First-principles data

Compound; Symmetry; Case; Method; Remark; Result
amorphous Ta₂O₅ with 4.7 OH/nm²; -; "reaction O-H* + Hf(NMe2)4 → O-Hf(NMe2)3* + HNMe2 (Hf(NMe2)4 = tetrakis(dimethylamido)hafnium) at a full inhibitor layer of aniline (bound by aniline + OH* → C6H6N* + H2O; 3.9 per nm²), less one molecule per cell,, supercell area of 1.27 nm²"; r²SCAN+rVV10; "not checked against measurements; from a constrained structure, not a true saddle; one patch of a glass that a learned potential made; the slab has a lower form; the top may be a constrained point on the way into the layer"; transition-state energy referenced to the reactants at infinite separation -0.75 eV
amorphous mixed oxide of indium, gallium and zinc in the atomic proportions 2:1:1; -; O atom (bonded to 1 In and 2 Ga at 1.83 to 2.12 Å), defect-free, melt-quenched sample 2; LAK on r²SCAN geometries; "such values missed their lab check; a learned potential made the glass"; ¹⁷O QCC (C_Q) 3.62 MHz
gas-phase dissociative ionization e⁻ + Cu(allyl)2 → Cu(allyl) + allyl⁺ + 2 e⁻; -; -; PBE0-D3(BJ)//ωB97X-D3(BJ); not checked against measurements; thermochemical onset at 0 K 9.68 eV
F-substituted β-Si₃N₄(0001) (rearranged, initially clean, 2.0 N replaced per nm², 3 F per replaced N); -; removal of one surface atom as SiF4(g), cell area 1.50 nm²; r²SCAN+rVV10; "not checked against measurements; a rebuilt layer, which a real surface needn't reach; an upper bound"; E_removal (easiest site found, any ligands from the surface) 10.47 eV
beta-Ga2O3; C2/m; Mg on Ga's site, on the Ga site with 6 O neighbours at a mean 2.00 Å, net spin 1 μB at charge 0 and 0 μB at charge -1; r²SCAN; "the host also self-traps holes; this level is far from its measurements; such energies were too low in their lab check"; vertical photoionisation energy for hole release from charge state 0 0.68 eV
amorphous HfO2 with 6.7 OH per nm²; -; Al atom (bonded to 3 Cl, and to O of the surface) of intact adsorbed AlCl3, coverage 0.84 per nm²; PBEsol ΔSCF on r²SCAN+rVV10 geometries; "not checked against measurements; one small patch, and a learned potential made the glass; a bond of the surface opens"; Al 2p3/2 XPS peak shift in binding energy, referenced to Al with 3 bonded Cl neighbours in AlCl₃ vapour -3.16 eV
antipolar ZrO₂ (orthorhombic, Pbca, No. 61) with cation-site occupancies of 6.25% La and 3.12% Ti and a compensating O-site vacancy fraction of 1.56%; -; zero stress, one Zr₂₉La₂TiO₆₃ special quasirandom structure (SQS); r²SCAN+rVV10; -; "O effective coordination number 3.3; average first-shell bond length of O 2.145 angstrom"
RuO₄ adsorbed on Ru(0001) already carrying 7.9 H adatoms per square nanometre; -; A = 1.02 nm²; optB88-vdW//rev-vdW-DF2; "the same calculation in rev-vdW-DF2 missed its lab check on clean surfaces; an adsorbed state may be short-lived; it may split as it lands; a ligand has nearly left the adsorbed molecule"; change in adsorption energy relative to the clean surface (positive = weaker binding) 0.41 eV
interstitial H near the interface between nitrided SiO₂ and the polar faces of 4H-SiC; -; 4.9 Å into the 4H-SiC from interface 1, the Si face, (0001), of 4H-SiC against nitrided SiO2, bonded to 1 C + 1 Si at charge +1, bonded to 2 Si at charge -1; HISS; "one site in one model; its depth differs with its charge; the same calculation in HSE06 missed its lab check"; U_eff = E(q+1) + E(q−1) − 2E(q) at q = 0 -1.72 eV
Ru₂Mg₃; P4₁32; r²SCAN geometry; HSE06 + Boltzmann transport with a constant mean free path; not checked against measurements; "transverse orbital magnetoresistance Δρ/ρ at Bλ = 100 T nm (averaged over three axes) 0.82 %; transverse orbital magnetoresistance Δρ/ρ at Bλ = 1000 T nm (averaged over three axes) 41 %; relative resistivity change from orbital motion in a longitudinal magnetic field, averaged over three axes at Bℓ = 100 T nm 0.42 %; relative resistivity change from orbital motion in a longitudinal magnetic field, averaged over three axes at Bℓ = 1000 T nm 11 %"
a 6-atom Co cluster on bare RuO2(110); -; lowest form found, unreacted with the surface; RPBE; "the same calculation in r2SCAN+rVV10 missed its lab check; rests on an intact structure that is metastable against reacting with the surface; the slab's magnetism may be an artefact"; "energy cost of dividing into two surface-bound clusters with 4 and 2 atoms 0.82 eV; energy cost of dividing into two surface-bound clusters with 3 and 3 atoms 0.89 eV"
α-cristobalite SiO₂(101) with 4.9 Q3 silanols (single Si-OH) per nm²; -; "reaction O-AlEt2* + NH3 → O-AlEt(NH2)* + C2H6 (co-reactant's ligand exchange; following O-H* + AlEt3 → O-AlEt2* + C2H6; the grafted Al is bonded to one O and one OH of the surface), surface supercell of 1.63 nm²"; r²SCAN+rVV10; -; lower bound on the imaginary vibrational wavenumber of the transition state 976 cm^-1
InGaZnO₄ in the amorphous state; -; Ga atom (bonded to 4 O at 1.83 to 1.87 Å), defect-free, melt-quenched sample 2; r²SCAN; "such values missed their lab check; a learned potential made the glass"; "nuclear quadrupole coupling constant C_Q of ⁷¹Ga -15.5 MHz; electric field gradient asymmetry parameter 0.63"
amorphous mixed oxide of indium, gallium and zinc in the atomic proportions 2:1:3; -; "O atom (of a hydroxyl; neighbours Zn at 1.97 Å (which has 4 O), Ga at 2.18 Å (5 O), In at 2.26 Å (6 O); H at 1.009 Å; 1.01 Å from the defect) at interstitial H (charge -1; as a hydroxyl; nearest metals Ga at 2.4 Å, Zn at 2.5 Å, Zn at 2.5 Å, In at 2.5 Å and Zn at 2.6 Å)"; LAK ΔSCF on r²SCAN geometries; "a learned potential made the glass; it may ionize in a larger cell; metals trap two of the electrons, and in HSE06 such forms are almost never as stable as charge +1; includes a lasting rearrangement of the glass; without the cell's charged background, about 0.2 eV higher per unit of positive charge"; XPS chemical shift ΔE_b of the O 1s level relative to its mean in the defect-free film 1.03 eV
reaction CoCp(CO)2* + O* → CoCp(CO)* + CO2* on Co(0001); -; -; harmonic transition-state theory on r²SCAN+rVV10//rev-vdW-DF2; "the same calculation in rev-vdW-DF2 missed its lab check on barriers; its magnetic state may differ from rev-vdW-DF2's; only an estimate, as no saddle converged"; "common logarithm of the rate constant of the forward reaction in s⁻¹ per site, at 200 °C and unit coverages 4.7; common logarithm of the rate constant of the forward reaction in s⁻¹ per site, at 300 °C and unit coverages 6.2; common logarithm of the rate constant of the forward reaction in s⁻¹ per site, at 400 °C and unit coverages 7.3; log10 of the reverse reaction rate per site in s⁻¹ at unit coverages and 300 °C 11.5"
gas-phase ion-pair formation e⁻ + GeH2(NCMe) → GeH2⁻ + MeCN⁺ + e⁻; -; NCMe: acetonitrile; r²SCAN-D4//ωB97X-D3(BJ); not checked against measurements; thermochemical onset at 0 K 11.20 eV
gaseous IrH(CO)3; -; name: tricarbonylhydridoiridium; ωB97M-V//ωB97X-D3(BJ); -; "C-centred 2p character of the orbital holding the additional electron in the structurally relaxed anion 64 %; O-centred 2p character of the orbital holding the additional electron in the structurally relaxed anion 24 %; proportion of the added electron's orbital lying outside the occupied shells of the free atoms at the optimized anion geometry 11 %; r_rms of the extra electron's orbital in the relaxed anion 2.4 angstrom"
hydroxylated (0001) surface of α-Al₂O₃ with a bridging OH density of 15.3 nm⁻²; -; reaction O-H* + RuCp2 → O-Ru(C5H5)* + CpH (first ligand exchange), surface supercell of 1.37 nm²; HSE06-D3(BJ)//r²SCAN+rVV10; "r2SCAN+rVV10 missed its lab check on barriers; a lower path may exist; includes a rearrangement after desorption"; overall energy barrier including desorption (largest rise from any state to a later one) 3.77 eV
aqueous equilibrium [ZrF6]²⁻ + F⁻ ⇌ [ZrF7]³⁻; -; -; LC-ωPBE-D3(BJ)/SMD//B3LYP-D4 with no outer waters; "the same calculation in ωB97M-V/SMD missed its lab check; the method's mean absolute error on like measurements is 8.8 log units"; log10 K_assoc at T = 25 °C -4.3
bare (110) face of molybdenum; -; "reaction MoOF4 → MoOF3* + F* at a full inhibitor layer of aniline (bound by aniline → C6H6N* + ½ H2; 2.6 per nm²), less one molecule per cell,, A = 1.54 nm², P = 10 Pa"; transition-state theory on optB88-vdW//r²SCAN+rVV10; "not checked against measurements; from a constrained structure, not a true saddle; its electronic state is in doubt; the product can fall back, so it assumes a further step that takes 1 s; with estimated vibrations"; "log10 of the site-normalized net reaction rate in s⁻¹ at 250 °C, with competing channels neglected 1.7; log10 of the site-normalized net reaction rate in s⁻¹ at 400 °C, with competing channels neglected 1.3; log10 of the site-normalized net reaction rate in s⁻¹ at 550 °C, with competing channels neglected 1.1"
the reaction CNC(CH3)NC* → CNC(CH2)NC* + H* on Rh(111); -; -; rev-vdW-DF2; not checked against measurements; energy change of the surface reaction, each species adsorbed on its own 0.76 eV
monoclinic ZrO2; P21/c; As on O's site, charge +2, spin 1/2, on the O site with 3 Zr at a mean 2.09 Å, about C1 symmetry, nucleus: Zr with 6 O at 2.05 to 2.21 Å and 1 As at 2.58 Å, 2.58 Å from the atom with the most spin; HSE; "this charge is never the stable one; the isotropic part is numerically unsure by about 3 MHz; the isotropic part lacks core polarization"; a_iso(⁹¹Zr) -6.85 MHz
one Nb atom on a free-standing pristine ZrS₂ monolayer with the octahedral 1T structure; -; adatom at its adsorption site, supercell with 48 sheet atoms; HSE06+rVV10 on r²SCAN+rVV10 geometries; -; "HOMO energy relative to the vacuum level on the atom's side -5.61 eV; energy of the lowest unoccupied state referenced to the atom-side vacuum level -4.83 eV"
LiF; Fm-3m; (100) surface, 16.0 Å slab, relaxed in the 1×1 cell, cut between atomic planes 1.99 Å apart, with Li and F outermost on both sides, for the Li atom 0.06 Å below the outermost atom; r²SCAN; -; "z − z_bulk (z along the outward surface normal) -0.04 angstrom; lateral displacement relative to the bulk-terminated position 0.00 angstrom; QTAIM atomic charge 0.92 e; shortest Li-F interatomic distance 1.957 angstrom"
bare W(110); -; "reaction HfCp(NMe2)3 → Hf(C5H5)(NMe2)2* + NMe2* (HfCp(NMe2)3 = (cyclopentadienyl)tris(dimethylamido)hafnium) at a full inhibitor layer of methanethiol (bound by MeSH → CH3S* + ½ H2; 8.1 per nm²), less one molecule per cell,, 1.48 nm² cell, gas at 10 Pa"; transition-state theory on optB88-vdW//r²SCAN+rVV10; "not checked against measurements; from a constrained structure, not a true saddle; the final products' energy is unknown; the reference layer relaxed to a lower form; with estimated vibrations"; "log10 of the site-normalized net reaction rate in s⁻¹ at 150 °C, with competing channels neglected -56.5; log10 of the site-normalized net reaction rate in s⁻¹ at 250 °C, with competing channels neglected -47.1; log10 of the site-normalized net reaction rate in s⁻¹ at 350 °C, with competing channels neglected -40.6"
bare (110) face of RuAl; -; "C atom (bonded to H and 2 C, and to Ru of the surface; one of 4 alike) of intact adsorbed aniline, coverage = 1.00/nm2"; PBEsol ΔSCF on r²SCAN+rVV10 geometries; not checked against measurements; C 1s XPS chemical shift, vacuum-referenced by adding the adsorbate-free surface's work function, with respect to C bound to H and 2 C in gas-phase aniline (1.39 and 1.39 Å from its heavy neighbours) -0.97 eV
GaN; P63mc; O on N's site at the threading edge (a-type) dislocation, Burgers vector 1/3⟨11-20⟩, line along [0001], glide plane (1-100), core structure: 5/7 ring, one defect per 10.4 Å of line; r²SCAN; not checked against measurements; Fermi level above the bulk VBM at which the defect at the core changes between charge states 0 and -1 1.69 eV
Si migration (inward) at Al₃Ta(110) (Al termination); -; 1.4 Si atoms/nm², from its most stable site on the surface to that 2.15 to 5 Å deep; BEEF-vdW + harmonic transition-state theory on rescaled rev-vdW-DF2 geometries and vibrations; "not checked against measurements; metastable, as a structure with a displaced host atom lies lower; a lower minimum on the outer side makes the barrier from there higher; the saddle leads to a state with a displaced host atom"; "log₁₀(k/s⁻¹) at 200 °C -20.3; log₁₀(k/s⁻¹) at 300 °C -14.7; log₁₀(k/s⁻¹) at 400 °C -10.7"
reaction Ir(acac)* + H* → Ir* + Hacac* on Si-terminated IrSi(011) (axes b < a < c); -; Hacac: acetylacetone (enol), acac: acetylacetonate; rev-vdW-DF2; -; "Ir–O distance in the transition state, breaking bond 3.34 angstrom; O-H bond length in the transition state (forming bond) 1.30 angstrom; transition-state imaginary-mode wavenumber with immobile slab atoms, sign dropped 1103 cm^-1; Q_ads^TS (Bader, net) -1.29 e; zero-point energy correction to the forward activation energy -0.10 eV"
the aqueous reaction HF + Si(OH)(NH2)2(NHSiH3) → SiH3(NH2) + SiF(OH)(NH2)2; -; undissociated molecules at 1 mol/L in pure water, no explicit solvent; LC-ωPBE-D3(BJ)/SMD//B3LYP-D4; "checked against only a few measurements; the continuum hydrates HF too weakly"; G(products) − G(reactants) at 25 °C -78.6 kJ/mol
gaseous AsOI; -; name: iodooxoarsenic; B2GP-PLYP-D3(BJ)//ωB97X-D3(BJ); "not checked against measurements; probably a little low, as the bonds to iodine come out too short"; "VEA 1.57 eV; VDE of the anion 1.98 eV"
non-crystalline In-Zn oxide of metal composition In:Zn = 5:1; -; "In atom (neighbours O at 2.09, 2.10, 2.20 and 2.25 Å; nearest metal In at 3.17 Å; 2.09 Å from the defect) with the most spin in its sphere at an O vacancy (charge +1; the missing O was bonded to 3 In; nearest metals In at 2.1 Å, In at 2.5 Å, In at 2.6 Å, In at 3.1 Å and In at 3.3 Å)"; HSE06 on r²SCAN geometries; "a learned potential made the glass; it may ionize in a larger cell; this form is never the stable one in HSE06"; "site-projected s spin magnetisation (PAW sphere) 0.132 electrons; n_p↑ − n_p↓ within the atomic PAW sphere 0.051 electrons; atomic d spin population ρ_d within the PAW radius 0.004 electrons"